Computed values

hydroxylated monoclinic HfO2(-111), with 2.3 terminal OH and 2.3 bridging OH per nm², Cl atom (bonded to Mo, and to Hf of the surface; Cl-Mo 2.46 Å, Cl-surface Hf 2.72 Å) of intact adsorbed MoOCl4, coverage 0.76 per nm²; PBEsol ΔSCF on r2SCAN+rVV10 geometries (remark: its lab check passed, but had no case like this; partly dissociated, with a bond stretched by over 18%; a bond of the surface opens); Cl 2p3/2 binding energy (referenced to the vacuum level of the adsorbate-free surface, calibrated to one measured line) 203.81 eV
amorphous MoO3 with 4.1 OH per nm² (a model of molybdenum's native oxide), reaction hexyne → C6H10* (in which its C bonds to the surface's O; hexyne = 3-hexyne), 1.46 nm² cell; rev-vdW-DF2//r2SCAN+rVV10 (remark: r2SCAN+rVV10 missed its lab check on barriers; one patch of a glass that a learned potential made; the path was followed in a higher electronic state); activation energy from the adsorbed state 0.95 eV; ΔE‡ relative to the separated reactants 0.45 eV
low-density amorphous InGaZnO4 (5.53 g/cm³), O atom (neighbours Ga at 1.82 Å (which has 4 O), Zn at 1.99 Å (4 O), In at 2.09 Å (5 O)), defect-free, melt-quenched sample 3, broadened by 1 eV, energy scale aligned to the experimental peak of ZnO; r2SCAN with half a core hole (remark: not checked against measurements; a learned potential made the glass); peak absorption cross section at the oxygen K edge (1st peak out of 3) 1.17 Mb; O K-edge absorption cross section at the 2nd of 3 peaks 0.88 Mb; peak absorption cross section σ_peak at the oxygen K edge (3rd peak out of 3) 0.55 Mb
atomically adsorbed nitrogen on the silicon-terminated (210) face of HfSi (indexed with b < c < a); optB88-vdW//rev-vdW-DF2 (remark: the same calculation in rev-vdW-DF2 missed its lab check); formation energy ΔEf with respect to gaseous NH3 and H2 -0.60 eV
hydroxylated α-Al2O3(0001) surface with 15.3 bridging OH groups per nm², N atom (in C9H24HfN3; bonded to 2 C and Hf; one of 3 alike) of the adsorbed product of the step O-H* + Hf(NEtMe)4 → O-Hf(NEtMe)3* + HNEtMe, adsorption density 0.73 nm⁻²; r2SCAN+rVV10 (remark: the product may have lower forms); minimum N–C bond length 1.44 Å; maximum N–C bond length 1.45 Å; bond length d(N-Hf) 2.06 Å; height h above the top non-H atom of the adsorbate-free slab 2.9 Å
fluorosilicate glass (SiOF) with 7% F (modelled as Si36F8O68), reaction Si-O + H2O → Si-OH + H-O of one molecule with one Si-O bond, at one 1.63 Å bond picked as typical, with the attacked Si bonded to 4 O, and the leaving O to 2 Si at an angle of 130° to the bond; r2SCAN+rVV10 (remark: barely checked against measurements; the glass is a bond-switching model; probably about 0.2 eV too low, to judge by coupled cluster on molecules); TS energy (relative to the isolated molecule and bare glass) 1.31 eV; Ea (from the molecule's lowest state next to the bond) 1.07 eV
rutile tin dioxide, iron substitutional on tin (FeSn), q = +1, spin state 2S = 3; hybrid DFT (HSE06); interatomic separation r(Fe-O) for the 4 O atoms closest to Fe 1.90 Å; Fe–O stretching force constant for the 4 nearest O neighbors 3.8 eV/Å²; Fe–O distance (5th to 6th nearest O atoms) 1.93 Å; Fe–O stretching force constant for the 5th to 6th nearest O atoms 2.0 eV/Å²
initially adsorbate-free (10-10) face of β-Si3N4 following replacement of nitrogen by oxygen (2 N out and 3 O in per event, 4.5 events/nm²), 1.32 nm² slab cell; r2SCAN+rVV10 (remark: a rebuilt layer, which a real surface needn't reach; from a provisional projection; the slab may be too thin); avg. O-Si ICOHP (added O bonded to 2 Si, ≥1 of them over 0.6 Å above it) -8.92 eV; average ICOBI(O–Si) (added O bound to 2 Si, one or more of which sit over 0.6 Å above it) 0.74
the reaction Al(CH3CH(CH2)CH3)3Cl* → Al(CH3CH(CH2)CH3)3* + Cl* on Al/Sc-terminated Al3Sc(111); r2SCAN+rVV10//rev-vdW-DF2 (remark: the same calculation in rev-vdW-DF2 missed its lab check; only an estimate, as no saddle converged); ETS − EIS, with the adsorbed reactant as initial state 0.20 eV
N2H4 adsorbed on (CH3)3CN-precovered Mo(110) with 1.7 (CH3)3CN per nm², slab cell with a surface area of 1.75 nm²; r2SCAN+rVV10//rev-vdW-DF2 (remark: the same calculation in rev-vdW-DF2 missed its lab check on clean surfaces; the clean surface's cell may differ in width); adsorption energy relative to that on the clean surface (positive = destabilized) 0.11 eV
the gas-phase dissociation cyclohexene → C6H9 (SMILES [CH]1C=CCCC1) + H; r2SCAN-D4//ωB97X-D3(BJ) (remark: not checked against measurements); bond strength (BDE, 0 K) 3.24 eV
Zr2Ni2Sn in No. 127, r2SCAN-optimized geometry; LAK; G/A (ballistic) across (001) 0.714 ×10¹⁵ S/m²; G/A (ballistic) across (100) 0.260 ×10¹⁵ S/m²; G/A (ballistic) across (110) 0.247 ×10¹⁵ S/m²; G/A (ballistic) across (101) 0.654 ×10¹⁵ S/m²; G/A (ballistic) across (111) 0.607 ×10¹⁵ S/m²